formula	symmetry	case	method	result
trigonal Hf$_2$ZrCN$_2$	P3m1, no. 156	S$_\text{C}$, 1 in 4	PBEsol	average DOS within approximately ±0.4 eV of the Fermi level 0.283 states/eV per atom
MoW$_2$S$_6$	-	V$_\text{Mo}^{0}$ in a sheet, 36-atom cell, from the pure elements	PBE	formation energy E$_f$ 6.71 eV